We ran HSE06 on zinc incorporated on the aluminum sublattice in Ti₈Al₂CN₅ (P3̄m1) (x_Zn = 16.7%) and found that its density of states N(E) averaged over approximately EF ± 0.4 eV is 0.273 states/eV per atom. We ran HSE06 on a neutral vanadium-on-hafnium antisite (site 1 of 2) in Hf₄VC₅ (I4/mmm) (50-atom simulation cell) and found that its density of states N(E) averaged over approximately EF ± 0.4 eV is 0.149 states/eV per atom.